the gas-phase ligand exchange Sc(CH3)2Br + Al(CH3)3 → Sc(CH3)3 + Al(CH3)2Br by collision-limit rate theory on ωB97M-V//ωB97X-D3(BJ) (remark: not checked against measurements; no saddle was found, and the real rate may be far lower; the pair may be trapped as a complex) => log10 of an upper bound on the rate constant in cm³ molecule⁻¹ s⁻¹ (100 °C, high-pressure limit) -18.3, log10 of an upper bound on the rate constant in cm³ molecule⁻¹ s⁻¹ (200 °C, high-pressure limit) -16.2, log10 of an upper bound on the rate constant in cm³ molecule⁻¹ s⁻¹ (300 °C, high-pressure limit) -14.8, log10 of an upper bound on the rate constant in cm³ molecule⁻¹ s⁻¹ (400 °C, high-pressure limit) -13.9